{"compound": "NbN", "system": "(11-20) film, about 9 Å thick, with In for the outermost Nb", "method": "PBE", "work function [eV]": 3.9}
{"compound": "tetragonal Fe2AsCl", "space_group": "P4mm", "system": "2D sheet, 1 layer", "method": "rev-vdW-DF2", "remark": "doubtful", "work function [eV]": 5.4}
{"compound": "hcp Cu (0001) surface", "system": "6.2 Å film", "observed": "Cu (phase not stated): work function 4.65 eV (polycrystal or average over low-index faces)", "method": "PBE+D3", "work function [eV]": 4.4}
{"compound": "HfSn2STe2Se3", "system": "2D sheet", "method": "PBE", "remark": "doubtful", "work function [eV]": 5.1}
{"compound": "tetragonal RhNiAl2 (110) surface", "space_group": "P4/mmm", "system": "8.3 Å film", "method": "optB88-vdW", "work function [eV]": 4.7}
{"compound": "tetragonal WSi2 (110) surface", "system": "6.9 Å film", "observed": "WSi2 (I4/mmm): work function 4.7 eV (approximate mid-value of reported values)", "method": "PBE", "work function [eV]": 4.3}
{"compound": "monoclinic TaWS2Te2", "space_group": "Cm", "system": "2D sheet, 2 layers", "method": "r2SCAN+D3(BJ)", "remark": "doubtful", "work function [eV]": 5.6}
{"compound": "tetragonal NiCuAl2 (110) surface", "space_group": "P4/mmm", "system": "10.4 Å film", "method": "PBE", "work function [eV]": 4.7}
{"compound": "monoclinic CrAlB3 (010) surface", "space_group": "Cm", "system": "5.9 Å film", "method": "PBE", "remark": "doubtful", "work function [eV]": 4.3}
{"compound": "Fe3Co", "system": "(010) surface slab, about 8 Å thick ({110} on the underlying cubic axes)", "method": "LDA", "work function [eV]": 4.8}
{"compound": "orthorhombic TiMo (010) surface", "space_group": "Cmmm", "system": "11.7 Å film", "method": "PBE", "work function [eV]": 4.6}
{"compound": "kotulskite (PdTe)", "space_group": "P63/mmc", "system": "(11-20) surface, 4.2 Å film", "method": "LDA", "work function [eV]": 4.6}